First-principles data

## unsupported (110) thin film of polar orthorhombic HfO2 (space group Pmn21) with a thickness of 5 metal-atom layers, indexed with a = 3.4 Å, b = 5.1 Å, c = 3.8 Å, clean slab biaxially strained by -3%
r²SCAN+rVV10 results
remark: not checked against measurements; the k-mesh can miss a band edge
energy from the valence band maximum to the vacuum level (average of both surfaces): 7.26 eV
χ (mean of both faces): 2.81 eV
calculated bandgap (counting any surface states): 4.45 eV

## a free-standing (111) film of 5 cation layers cut from polar orthorhombic (Pca21) Hf0.5Zr0.5O2, polar axis c, Hf and Zr in alternate planes, with 1 × (F⁻ added on the positive face and H⁺ added on the negative face) per 45 Å² cell
one-shot HSE06 on r²SCAN+rVV10 orbitals and geometries results
remark: this method missed its lab check; sensitive to the arrangement of H; the k-mesh can miss a band edge
ionisation energy from the bulk band edge (polarisation's positive face): 8.37 eV
ionization energy from the bulk VBM at the negative polar surface: 7.17 eV

## a free-standing (111) film of 5 cation layers cut from cubic P-43m ZrO2, with 4 H2O taken up on each face per 45 Å² cell
r²SCAN+rVV10 results
remark: not checked against measurements; the film left that phase as it relaxed, and what it became depends on the search; some molecules are loosely bound and turn easily; sensitive to the arrangement of H; the k-mesh can miss a band edge
depth of the valence band maximum below the higher of the two surface vacuum levels: 6.10 eV
IP (surface with the lower vacuum level): 5.57 eV
χ (face with higher E_vac): 1.66 eV
electron affinity E_ea of the termination with the lower vacuum energy: 1.12 eV
calculated bandgap (counting any surface states): 4.44 eV